DFT results

Crystal; Space group; Case; Method; Result
hexagonal La2PdCuGe2; P-6m2; -; r²SCAN; "lattice parameter along the a axis 4.313 Å; lattice parameter c 8.450 Å"
trigonal TiMoCN; P-3m1; neutral titanium vacancy defect (VTi) (next to 6 C), 32-atom supercell; r²SCAN; "average outward movement of the atoms coordinating the defect site 0.054 Å; maximum host-atom displacement Δr_max 0.068 Å"
rhombohedral RbAlSbH (11-20); R3m; 13.1 Å thick film; LDA; ionization potential (IP) 3.90 eV
InSnSb; P63mc; Mg substituting for In, 12.5% Mg; r²SCAN; electronic DOS in a window of about ±0.4 eV centered on the Fermi energy 0.339 states/eV per atom